Q: What does r2SCAN+rVV10 give for Nb₂NiTe₂Se₄ (space group C2/m, #12)?
A: The interband ε2 (0.5 eV) is 17, the interband ε2 (0.75 eV) is 6.5, the interband ε2 (1 eV) is 9.4, the interband ε2 (1.25 eV) is 9.8, the interband ε2 (1.5 eV) is 11 and the interband ε2 (2 eV) is 11.

Task: estimate the DFT (r2SCAN) result for MgPd9Al2 (space group P4/mmm).
Answer: interband ε2 (3 eV) 11 and interband ε2 (5 eV) 5.0

Q: What does DFT (r2SCAN) give for Sc₃TaRh₁₂ (space group P4/mmm, #123)?
A: The interband ε2 (0.5 eV) is 51, the interband ε2 (0.75 eV) is 45, the interband ε2 (1 eV) is 70, the interband ε2 (1.25 eV) is 67, the interband ε2 (1.5 eV) is 47 and the interband ε2 (2 eV) is 22.

Q: What does DFT (r2SCAN) give for Pt₅AlSi (space group P4/mmm, #123)?
A: The interband ε2 (0.5 eV) is 31, the interband ε2 (0.75 eV) is 25, the interband ε2 (1 eV) is 21, the interband ε2 (1.25 eV) is 25, the interband ε2 (1.5 eV) is 40 and the interband ε2 (2 eV) is 28.

Task: estimate the DFT (r2SCAN) result for Y2Ni3RhGa4 (space group P-4m2).
Answer: interband ε2 (0.5 eV) 81, interband ε2 (0.75 eV) 45, interband ε2 (1 eV) 33, interband ε2 (1.25 eV) 23, interband ε2 (1.5 eV) 19 and interband ε2 (2 eV) 15

Q: What does r2SCAN+rVV10 give for Y4SiBiSe2 (space group P2/m)?
A: The interband ε2 (3 eV) is 8.5 and the interband ε2 (5 eV) is 8.5.

Q: What does DFT (r2SCAN) give for SrIn6Sn2 (space group P-3m1)?
A: The interband ε2 (0.5 eV) is 147, the interband ε2 (0.75 eV) is 95, the interband ε2 (1 eV) is 72, the interband ε2 (1.25 eV) is 61, the interband ε2 (1.5 eV) is 52 and the interband ε2 (2 eV) is 26.

Task: estimate the DFT (r2SCAN) result for Pt₅CuAg₂ (space group I4/mmm, #139).
Answer: interband ε2 (3 eV) 11 and interband ε2 (5 eV) 4.6

Q: What does r2SCAN+rVV10 give for La₆TeSe₂S₃ (space group C2/m, #12)?
A: The interband ε2 (0.5 eV) is 87, the interband ε2 (0.75 eV) is 48, the interband ε2 (1 eV) is 22, the interband ε2 (1.25 eV) is 8.3, the interband ε2 (1.5 eV) is 4.7 and the interband ε2 (2 eV) is 2.3.

Q: What does DFT (r2SCAN) give for Ca₃Ir₂Ge₄ (space group C2/m, #12)?
A: The interband ε2 (0.5 eV) is 29, the interband ε2 (0.75 eV) is 26, the interband ε2 (1 eV) is 25, the interband ε2 (1.25 eV) is 24, the interband ε2 (1.5 eV) is 20 and the interband ε2 (2 eV) is 14.

Task: estimate the DFT (r2SCAN) result for AgZn₂ (space group C2/m, #12).
Answer: interband ε2 (0.5 eV) 67, interband ε2 (0.75 eV) 27, interband ε2 (1 eV) 13, interband ε2 (1.25 eV) 13, interband ε2 (1.5 eV) 11 and interband ε2 (2 eV) 17

Q: What does DFT (r2SCAN) give for Sc2GeSi (space group P21/m)?
A: The interband ε2 (3 eV) is 14 and the interband ε2 (5 eV) is 12.

Q: What does DFT (r2SCAN) give for Hf3PdCu2Al3 (space group P-62m)?
A: The interband ε2 (0.5 eV) is 37, the interband ε2 (0.75 eV) is 40, the interband ε2 (1 eV) is 33, the interband ε2 (1.25 eV) is 34, the interband ε2 (1.5 eV) is 26 and the interband ε2 (2 eV) is 20.

Task: estimate the DFT (r2SCAN) result for Heusler Ni₂ZrAl.
Answer: interband ε2 (3 eV) 15 and interband ε2 (5 eV) 13

Task: estimate the r2SCAN+rVV10 result for Y₅AuTe₄ (space group I4/m, #87).
Answer: interband ε2 (3 eV) 6.1 and interband ε2 (5 eV) 8.4

Task: estimate the DFT (r2SCAN) result for Co₂Ni₃Ir (space group Cmmm, #65).
Answer: interband ε2 (0.5 eV) 86, interband ε2 (0.75 eV) 44, interband ε2 (1 eV) 46, interband ε2 (1.25 eV) 46, interband ε2 (1.5 eV) 40 and interband ε2 (2 eV) 29

Q: What does DFT (r2SCAN) give for LaMgPd (space group Pmma, #51)?
A: The interband ε2 (3 eV) is 8.8 and the interband ε2 (5 eV) is 5.7.

Task: estimate the DFT (r2SCAN) result for MgZr₆In (space group P4/mmm, #123).
Answer: interband ε2 (0.5 eV) 73, interband ε2 (0.75 eV) 66, interband ε2 (1 eV) 53, interband ε2 (1.25 eV) 41, interband ε2 (1.5 eV) 29 and interband ε2 (2 eV) 19

Q: What does DFT (r2SCAN) give for CaPdAs₂ (space group Cmcm, #63)?
A: The interband ε2 (3 eV) is 7.2 and the interband ε2 (5 eV) is 7.6.

Task: estimate the DFT (r2SCAN) result for Y5Zn2Sb (space group I4/mcm).
Answer: interband ε2 (3 eV) 7.5 and interband ε2 (5 eV) 6.8

Task: estimate the DFT (r2SCAN) result for CuNiAsS₂ (space group Cmc2₁, #36).
Answer: interband ε2 (3 eV) 11 and interband ε2 (5 eV) 3.7

Q: What does DFT (r2SCAN) give for La2Ir4AsP3 (space group P-4m2)?
A: The interband ε2 (0.5 eV) is 46, the interband ε2 (0.75 eV) is 24, the interband ε2 (1 eV) is 16, the interband ε2 (1.25 eV) is 20, the interband ε2 (1.5 eV) is 18 and the interband ε2 (2 eV) is 16.

Q: What does DFT (r2SCAN) give for Sc2PtCuGa4 (space group Amm2)?
A: The interband ε2 (0.5 eV) is 37, the interband ε2 (0.75 eV) is 28, the interband ε2 (1 eV) is 31, the interband ε2 (1.25 eV) is 32, the interband ε2 (1.5 eV) is 28 and the interband ε2 (2 eV) is 24.

Q: What does DFT (r2SCAN) give for TaWMoCr (space group F-43m, #216)?
A: The interband ε2 (3 eV) is 24 and the interband ε2 (5 eV) is 13.

Task: estimate the DFT (r2SCAN) result for Sr₃Pd₂Sn₉ (space group Immm, #71).
Answer: interband ε2 (0.5 eV) 99, interband ε2 (0.75 eV) 58, interband ε2 (1 eV) 32, interband ε2 (1.25 eV) 31, interband ε2 (1.5 eV) 30 and interband ε2 (2 eV) 20

Task: estimate the DFT (r2SCAN) result for TaWNi₆ (space group Pmm2, #25).
Answer: interband ε2 (0.5 eV) 39, interband ε2 (0.75 eV) 31, interband ε2 (1 eV) 35, interband ε2 (1.25 eV) 34, interband ε2 (1.5 eV) 33 and interband ε2 (2 eV) 34

Q: What does DFT (r2SCAN) give for Sc₂Rh₃Si₅ (space group Ibam, #72)?
A: The interband ε2 (3 eV) is 15 and the interband ε2 (5 eV) is 9.7.

Q: What does DFT (r2SCAN) give for YAgZn₃ (space group Cmcm, #63)?
A: The interband ε2 (3 eV) is 8.5 and the interband ε2 (5 eV) is 7.2.

Task: estimate the DFT (r2SCAN) result for Mg3Rh2Pd (space group P4/mmm).
Answer: interband ε2 (3 eV) 8.2 and interband ε2 (5 eV) 4.9

Q: What does DFT (r2SCAN) give for YCu2P2 (space group P-3m1)?
A: The interband ε2 (0.5 eV) is 19, the interband ε2 (0.75 eV) is 9.4, the interband ε2 (1 eV) is 5.6, the interband ε2 (1.25 eV) is 5.4, the interband ε2 (1.5 eV) is 7.0 and the interband ε2 (2 eV) is 6.4.

Q: What does DFT (r2SCAN) give for La2Ni3AgAs4 (space group P-4m2)?
A: The interband ε2 (3 eV) is 11 and the interband ε2 (5 eV) is 9.1.

Task: estimate the r2SCAN+rVV10 result for Au₃Sn₂Bi₂ (space group C2/m, #12).
Answer: interband ε2 (3 eV) 10 and interband ε2 (5 eV) 5.4